DFT results

Compound  Space group  System  Method  Remark  Ordinary Hall effect (OHE) coefficient averaged over orientations at 295 K (weak field, negative for electrons) [×10⁻¹⁰ m³/C]
vanadium diphosphide (VP2)  C2/m  r2SCAN structure, axes b < c < a  r2SCAN + Boltzmann transport with a constant mean free path  this method missed its lab check; a component's sign depends on the scattering that is assumed; the bands' parts of the mean Hall coefficient nearly cancel, so unequal scattering could change even its sign  -4.48